Crystal & Symmetry & Case & Functional & Remark & Surface formation energy [J/m2] \\
\hline
tetragonal IrOs$_{2}$O$_{6}$ (110) surface & P4$_{2}$/mnm & - & r²SCAN & - & 1.61 \\
monoclinic Y$_{4}$ScN$_{5}$ (101) surface & C2/m & - & r²SCAN+rVV10 & - & 1.34 \\
tetragonal BaSrCaH$_{2}$S$_{2}$ (110) surface & I4mm & - & r²SCAN & - & 0.39 \\
rhombohedral CdZnO$_{2}$ (11-26) surface & R-3m & - & r²SCAN & - & 0.95 \\
cubic TiPd$_{12}$ (110) surface & Im-3 & - & r²SCAN & - & 1.59 \\
hexagonal WReBe$_{3}$Si (11-20) surface & P6$_{3}$mc & - & r²SCAN & - & 2.25 \\
monoclinic Mn$_{2}$Fe$_{3}$ (20-1) surface & C2/c & - & r²SCAN & - & 1.98 \\
SnSi9 & Cc & (15-1) surface & r²SCAN & may be polar & 1.48 \\
Al2SiB2 & P63cm & (21-30) surface & r²SCAN & - & 1.74 \\
cubic Cs$_{2}$TlBiO$_{3}$ (221) surface & P2$_{1}$3 & - & r²SCAN & - & 0.27 \\
orthorhombic Sr$_{23}$AgZr$_{4}$O$_{32}$ (001) surface & Cmmm & - & r²SCAN & - & 0.64 \\
orthorhombic LaTaC$_{2}$ (101) surface & Pnma & - & r²SCAN & - & 1.20 \\
monoclinic Si$_{16}$C$_{15}$O (120) surface & Pm & - & r²SCAN & may be polar & 2.12 \\
orthorhombic cesium tungstate (Cs$_{2}$WO$_{4}$) & Pnma & (210) face & r²SCAN+rVV10 & - & 0.36 \\
orthorhombic Y$_{5}$As$_{4}$Te (001) surface & Immm & - & r²SCAN+rVV10 & - & 0.99 \\
tetragonal lithium thiogallate (LiGaS$_{2}$) & I-42d & (101) face & r²SCAN+rVV10 & - & 0.73 \\
monoclinic TiVSe$_{4}$ (001) surface & P2/m & - & r²SCAN+rVV10 & - & 0.19 \\
hexagonal thorium monocarbide (ThC) & P6$_{3}$/mmc & (10-13) face & r²SCAN & - & 1.05 \\
triclinic CoNi$_{7}$Si$_{8}$ (01-2) surface & P-1 & no spin & r²SCAN & - & 2.00 \\
TlRh2O4 & Pnma & (001) surface & r²SCAN & - & 0.55 \\
hexagonal Tc$_{2}$MnPd$_{3}$ (0001) surface & P-62m & - & r²SCAN & - & 1.88 \\
Hf2V3N5 & C2/m & (010) surface & r²SCAN & - & 1.62 \\
orthorhombic CsRb$_{2}$SeF (100) surface & Pna2$_{1}$ & - & r²SCAN & - & 0.20 \\
cubic La$_{3}$GeC (310) surface & Pm-3m & - & r²SCAN+rVV10 & - & 0.97 \\